| Formula | Space group | Theory | Result |
|---|---|---|---|
| cubic Fr2KYF6 | Fm-3m | r2SCAN meta-GGA | formation energy -3.57 eV/atom |
| orthorhombic CoWTeO6 | P2_12_12 | r²SCAN+U+rVV10 | electron mass within layers 1.1 m_e; electron density of states mass 3.5 m_e; effective density of conduction states at 300 K 1.6e+20 per cm³; distance to the next conduction band of its spin 0.00 eV; hole mass 4.3 m_e; hole mass within layers 3.0 m_e |
| tetragonal SrMg2Au4 | I4/mmm | r2SCAN meta-GGA | resistivity times mean free path along worst axis 21.4 ×10⁻¹⁶ Ω m² |
| monoclinic C3H8NNaO6S | P2_1/c | r²SCAN+rVV10 shifted to the HSE06 gap | refractive index at 589 nm (along b) 1.56; refractive index at 589 nm (at 35° from a) 1.59; refractive index at 589 nm (at 54° from c) 1.60 |
| tetragonal CO2 | P4_2/mnm | r²SCAN + SOC | r2SCAN gap with the coupling 7.28 eV |
| hexagonal La10Ga3As3 | P-62m | r2SCAN meta-GGA | volume 30.2 Å³/atom |
| Mg8RuAu2 | Immm | r2SCAN meta-GGA | volume 18.7 Å³/atom |
| monoclinic GaIrS3 | P2_1/m | r²SCAN+rVV10 | electrons per atom (filled shells, Ga 4s) 1.0; band centre from the valence band top (filled shells, Ga 4s) -7.65 eV; electrons per atom (filled shells, Ga 4p) 1.6; electrons per atom (filled shells, Ir 5d) 7.6; band centre from the valence band top (filled shells, Ir 5d) -2.81 eV; electrons per atom (filled shells, S 3p) 4.5 |